First-principles data

| Compound | System | Method | Remark | Ni 2p3/2 CLS relative to the substrate component [eV] | Ni 2p3/2 core-level shift excluding final-state screening, relative to the same line of the substrate [eV] | Ni 2p3/2 XPS shift due to final-state effects, measured from the substrate's own peak [eV] |
|---|---|---|---|---|---|---|
| pristine NiSi(010) in the Pnma setting with b as the smallest lattice parameter | surface Ni atom (bonded to 4 Si, and to N of the adsorbate; 0.4 Å above the adsorbate-free surface's top heavy atom) beside intact adsorbed Hf(NEtMe)4, surface concentration Γ = 0.44 nm⁻² | r²SCAN ΔSCF on r²SCAN+rVV10 geometries | its lab check passed, but had no case like this; the thin slab distorts; the surface is metastable, as it has a lower form | -0.64 | -0.56 | -0.08 |